First-principles data

Calculations on a Ga atom (bonded to 5 O; 3.56 Å from the defect) at interstitial H (charge +1; as a hydroxyl; nearest metals Ga at 2.3 Å, Ga at 2.8 Å, Ga at 2.9 Å, Zn at 2.9 Å and Ga at 3.1 Å) in a-Ga-Zn-O (cation ratio Ga:Zn = 5:1) with DFT-r2SCAN (remark: such values missed their lab check; a learned potential made the glass) yield a quadrupole coupling C_Q of ⁷¹Ga of 24.8 MHz and a field-gradient asymmetry η of 0.16.
With DFT-r2SCAN, we obtain for interstitial H (charge +1) in a-In-Zn-O (cation ratio In:Zn = 1:5) (remark: not checked against measurements; a learned potential made the glass; with the core hole its sign may differ; some sites include a lasting rearrangement of the glass) a scatter (1σ) of the initial-state O 1s binding-energy shift (among 27 sites, each averaged over the O other than a hydroxyl's within 4 Å of the defect, relative to the same atoms without it) of 0.10 eV.